crystal	case	theory	remark	result
substrate-free ZrO₂ film with a thickness of 6 cation layers, cut parallel to the (010) plane of the polar Pca21 crystal	polarization along c, HCl adsorbed on both sides, 2 per side per 27 Å² surface cell	LDA on r2SCAN+rVV10 geometries	not checked against measurements; the bare film is only metastable	integral adsorption energy per HCl, starting from the uncovered film (negative for exothermic uptake) -2.096 eV
a free-standing (110) film of 6 cation layers cut from tetragonal (P42/nmc) Hf0.5Zr0.5O2	indexed on a 3.6 × 3.6 × 5.2 Å cell, Hf and Zr in alternate planes, with 2 H2O taken up on each face per 26 Å² cell	r2SCAN on r2SCAN+rVV10 geometries	the same calculation in r2SCAN+rVV10 missed its lab check; the bare film is only metastable; it may have no barrier to the lower form; only metastable	integral adsorption energy per H₂O, starting from the uncovered film (negative for exothermic uptake) -1.793 eV